First-principles data

According to r2SCAN meta-GGA, hexagonal Ta$_{3}$Se$_{4}$ in #176 has an energy of formation of -0.8 eV/atom.
At the r2SCAN meta-GGA level, the tetragonal ScFe$_{4}$P$_{2}$(221) surface in #136 shows a surface energy of 1.7 J/m2.
At the r2SCAN meta-GGA level, the tetragonal BaMg$_{9}$Pt$_{2}$(101) surface in #141 (remark: on the Mg side of (101), with the saddle 0.33 eV below the gas) shows a barrier to splitting gaseous H2S in r2SCAN of 0.00 eV.
According to DFT (PBEsol), tetragonal Mo$_{4}$RuOsSi$_{2}$ in #99 has a volume of 14 Å³/atom.